Computed values

According to DD-PBE0 + transition-state theory with r2SCAN prefactors, interstitial H in amorphous InGaZnO4 (cooled at 270 K/ps) (mean over samples) (remark: a learned potential made the glass; the activation energy is too high, to judge by measurements) has an activation energy of the defect's diffusivity (charge +1, 100 to 400 °C) of 1.32 eV.